Formula	Symmetry	Theory	Z_VBM	QP weight at the CBM
Ag2InGaSe4	I-4	GW (G0W0 from r²SCAN)	0.75	0.79
Ag2In2TeSe3	C2	GW (G0W0 from r²SCAN)	0.73	0.77
CuAu-ordered CuAlS2	-	GW (G0W0 from r²SCAN)	0.72	0.80
zincite (ZnO)	-	GW (G0W0 from r²SCAN)	0.75	0.82